First-principles data

An O atom (bonded to 3 In and 1 Zn at 2.03 to 2.38 Å) in amorphous ternary oxide containing indium and zinc in a mole ratio of 1 to 1 (quenched structure 3, no defects) was studied in r2SCAN (remark: such values missed their lab check; a learned potential made the glass), where its ¹⁷O quadrupolar coupling constant C_Q equals 2.22 MHz and its EFG asymmetry parameter η equals 0.82.

Within r2SCAN+rVV10, MoCl5 adsorbed on a full inhibitor layer of hexanethiol (bound by HexSH → C6H13S* + ½ H2; 6.1 per nm²) on clean W(110) surface (1.48 nm² supercell) (remark: not checked against measurements; the adsorbed precursor is ionized, so this holds only at about one per cell) is found to have an energy change on adsorption of the intact molecule (negative if bound) of -1.41 eV.

Na/Y co-substituted wurtzite ZnO with cation-site fractions of 4.17% Na and 4.17% Y (cell and ions relaxed to zero stress, single Zn44Na2Y2O48 SQS cell) was studied in r2SCAN+rVV10, where its average Born dynamical charge of Zn transverse to the c axis equals 2.07 e, its mean Z*zz of Zn (z ∥ c) equals 2.11 e, its average Born dynamical charge of Na transverse to the c axis equals 1.02 e, its mean Z*zz of Na (z ∥ c) equals 1.05 e, its average Born dynamical charge of Y transverse to the c axis equals 3.38 e and its mean Z*zz of Y (z ∥ c) equals 3.58 e.

wurtzite GaN containing 33.3 at.% lanthanum relative to total cations ((0001) film, equibiaxial strain +1%, one SQS realization, cell contents Ga32La16N48) was studied in r2SCAN+rVV10 (remark: not checked against measurements), where its cell length a equals 3.466 Å and its unit-cell dimension along the c axis equals 5.467 Å.

Within r2SCAN ΔSCF on r2SCAN+rVV10 geometries, a C atom (in C2H6ClSi; bonded to 3 H and Si; one of 2 alike) of the adsorbed product of the step O-H* + SiMe3Cl → O-SiMe2Cl* + CH4 on (101) face of alpha-cristobalite SiO2 carrying 4.9 hydroxyls per square nanometre as single silanols (surface coverage 0.61 nm⁻²) (remark: its lab check passed, but had no case like this; the product may have lower forms) is found to have a BE(C 1s) relative to E_vac of the surface prior to adsorption (single-line experimental calibration) of 290.02 eV.

the transition state in the aqueous oxidation of the Si-H bond of Si(SiH3)3-H (a cluster model of silicon) by H2O2 with H3O⁺ (3 further explicit waters, etchant at 1 mol/L, its parts already together, one-step oxidation; at this point: Si-O forms, H-O forms, Si-H breaks, O-O breaks and 2 H transfers) was studied in B3LYP-D4/C-PCM, where its Si-H bond distance (bond to the leaving group) equals 1.578 Å, its imag. freq. (abs. value) equals 792 cm⁻¹, its Si-O distance (forming bond) equals 2.905 Å and its ∠(forming bond, bond to LG) equals 14 degrees.

Within CCSD(T)//ωB97X-D3(BJ), the gas-phase dissociation SiCl2(NHMe2) → SiCl2 + HNMe2 (remark: not checked against measurements) is found to have a bond dissociation energy at 0 K of 1.22 eV.

Within ωB97M-V//ωB97X-D3(BJ), the gas-phase dissociative ionization e⁻ + SiHMe → SiH + CH3⁺ + 2 e⁻ (remark: not checked against measurements) is found to have a thermochemical reaction threshold ΔE(0 K) of 12.93 eV.

the elementary step *Al(N(CH3)2)2I → *Al(N(CH3)2)I + *N(CH3)2 over the Al–Sc-terminated Al3Sc (111) facet was studied in harmonic transition-state theory on optB88-vdW//rev-vdW-DF2 (remark: the same calculation in rev-vdW-DF2 missed its lab check on barriers), where its log10 of the forward rate constant in s⁻¹ at 200 °C equals 6.1, its log10 of the forward rate constant in s⁻¹ at 300 °C equals 7.4, its log10 of the forward rate constant in s⁻¹ at 400 °C equals 8.2, its common logarithm of the rate constant of the back reaction in s⁻¹ per site, at 300 °C and unit coverages equals 7.2 and its base-10 logarithm of the reactive sticking coefficient at 300 °C equals 0.0.

O-O bond scission in adsorbed O2 to give 2 O* on Rh(111) was studied in rev-vdW-DF2 (remark: not checked against measurements), where its ΔE_rxn (species adsorbed separately) equals -2.72 eV.

Within r2SCAN + T-matrix and Boltzmann transport, substitutional Sc on the Al site (Sc_Al) in w-aluminum nitride (neutral charge state, defect density 1×10²⁰ cm⁻³) (remark: this method missed its lab check) is found to have an average rate of phonon scattering by defects at 2 THz of 0.37 ns⁻¹, an average rate of phonon scattering by defects at 3 THz of 2.6 ns⁻¹, an average rate of phonon scattering by defects at 4 THz of 15 ns⁻¹, an average rate of phonon scattering by defects at 6 THz of 160 ns⁻¹, an average rate of phonon scattering by defects at 8 THz of 68 ns⁻¹ and an average rate of phonon scattering by defects at 12 THz of 34 ns⁻¹.

the dissociation of adsorbed Al(C2H5)Cl2 into adsorbed Al(C2H5)Cl and Cl on the Al/Co-terminated CoAl(110) surface was studied in harmonic transition-state theory on RPBE//rev-vdW-DF2 (remark: the saddle is mainly another motion than the bond's breaking), where its log10 of the forward rate constant in s⁻¹ at 200 °C equals 12.1, its log10 of the forward rate constant in s⁻¹ at 300 °C equals 12.2, its log10 of the forward rate constant in s⁻¹ at 400 °C equals 12.2, its common logarithm of the rate constant of the back reaction in s⁻¹ per site, at 300 °C and unit coverages equals 9.4 and its base-10 logarithm of the reactive sticking coefficient at 300 °C equals 0.0.

Within r2SCAN+rVV10, tetragonal (P42/nmc) HfO2 with Dy on 6.25% of the cation sites and compensating vacancies on 1.56% of the O sites (stress-free, one quasi-random Hf30Dy2O63 cell) is found to have an effective coordination number of dysprosium of 7.8, a mean bond length around Dy of 2.323 Å, an effective coordination number of hafnium of 6.7, a mean bond length around Hf of 2.141 Å, an effective coordination number of oxygen of 3.4 and a mean bond length around O of 2.151 Å.

Within ωB97X-D3(BJ), gaseous GeF(OH)2⁻ (singlet, anion of: fluorodihydroxogermanium) is found to have a r(Ge-F) of 1.864 Å, a minimum center–ligand bond length r(Ge–O) of 1.857 Å, a longest Ge–O distance from the central atom to a ligand of 1.877 Å, a minimum F-Ge-O angle of 90 degrees, a max. bond angle F-Ge-O of 98 degrees and a θ(O–Ge–O) of 96 degrees.

Within r2SCAN, NbO (Pm-3m) (r2SCAN structure) is found to have a ballistic conductance per unit area across the (001) plane of 0.685 ×10¹⁵ S/m², a ballistic conductance per unit area across the (110) plane of 0.667 ×10¹⁵ S/m² and a ballistic conductance per unit area across the (111) plane of 0.650 ×10¹⁵ S/m².

Within r2SCAN, V_OH defect (one H inside an O vacancy) in a-In-Ga-Zn-O with In:Ga:Zn = 1:3:2 (Zn–H–Ga bridge in charge state -1, Zn–H 1.63 Å, H–Ga 1.77 Å, min. H···O separation 2.52 Å) (remark: a learned potential made the glass; this method's wavenumbers just missed their lab check) is found to have a highest harmonic wavenumber of H of 1604 cm⁻¹ and a Bader charge of the hydrogen atom of -0.45 e.